DFT results

crystal; symmetry; system; functional; remark; result
PdPt₂CoGe₂; P-6m2, hexagonal; -; MS1; -; calculated band-gap energy 0.00 eV
Ni₆Zn₂N; P4/mmm, tetragonal; -; SevenNet-0 (machine-learned potential); -; "single-crystal elastic constant C44 62.85 GPa; Poisson's ratio (Voigt–Reuss–Hill average) 0.365; speed of sound (longitudinal, polycrystalline) 5.648 km/s; transverse wave speed c_T in a polycrystalline solid 2.602 km/s; Θ_D (elastic) 392.3 K"
CdGeCl₆; R-3, rhombohedral; -; r²SCAN; -; mean atomic volume 23.2 Å^3/atom
ZnBe₄S₂Se₃; I-4m2, tetragonal; -; r²SCAN; -; calculated band-gap energy 3.20 eV
CaCoNiGe₂; P4₂/mmc, tetragonal; -; HSE12; -; net magnetization 0.34 μ_B/atom
InCuTiCl₆; P312, trigonal; (0001) in-plane biaxial strain of +1.5%, no out-of-plane cell relaxation; r²SCAN; -; calculated lowest direct band-gap energy E_dir 0.491 eV
Pb₄SSe₂Te; P4/mmm, tetragonal; -; SG4; -; B_0 52 GPa
L1₂-ordered Pt₃Ag; -; uniaxial strain ∥ [111]: +2.25%, transverse dimensions constant; r²SCAN; -; "DOS near E_F (about ±0.2 eV) 0.913 states/eV per atom; average electron speed at the Fermi level 4.167 10⁵ m/s; uniaxial tensile stress (negative in compression) 6.655 GPa"
OsCuC₅N₆O; I4mm, tetragonal; -; LAK; doubtful: it includes the strain energy of another functional's geometry; formation enthalpy 0.18 eV/atom
USiS; P4/nmm, tetragonal; -; LDA; -; "DOS near E_F (about ±0.2 eV) 1.655 states/eV per atom; spin polarization near E_F 46.77 %; maximum site-projected spin moment 1.178 Bohr magnetons"
VMn₂; Fd-3m, cubic; -; r²SCAN; -; formation enthalpy 0.17 eV/atom
Nb3CoNi2Si3; P3m1; -; MACE-MPA-0 (machine-learned potential); -; "single-crystal elastic constant C44 69.89 GPa; Poisson's ratio (Voigt–Reuss–Hill average) 0.348; speed of sound (longitudinal, polycrystalline) 6.035 km/s; transverse wave speed c_T in a polycrystalline solid 2.913 km/s; Θ_D (elastic) 393.7 K"